At the r2SCAN ΔSCF on r2SCAN+rVV10 geometries level, a surface Ge atom (bonded to 2 Ge, and to O of the adsorbate; 0.2 Å above the adsorbate-free surface's top heavy atom) beside reacted N2O (split into N2 (with no bond to the surface) and O (on Ge)) on clean Ge(100)-p(2×2) with buckled dimers (coverage 0.78 per nm²) (remark: a 3p hole stands in for the 3d one; other products may be lower) shows a core-level Ge 3d5/2 binding energy (from the vacuum level of the adsorbate-free surface, calibrated to one measured line) of 33.86 eV, a core-level Ge 3d5/2 binding-energy shift (relative to the substrate's own line) of 0.06 eV, an initial-state part of the Ge 3d5/2 shift (relative to the substrate's own line) of -0.25 eV and a final-state (screening) part of the Ge 3d5/2 shift (relative to the substrate's own line) of 0.31 eV.